According to hybrid DFT (HSE06), Hg$_2$MgTe$_6$Zn$_3$ (Pmm2, No. 25) (at a pressure of 1 GPa) has a maximum first-shell bond length around tellurium of 2.805 Å and a volumetric strain of -2.177 %.

According to DFT (PBEsol), Bi$_4$CrTe$_7$ (C2/m, No. 12) (-0.8% (010) biaxial strain) has a maximum first-shell bond length around tellurium of 3.317 Å and a lattice strain perpendicular to the (010) planes of 0.730 %.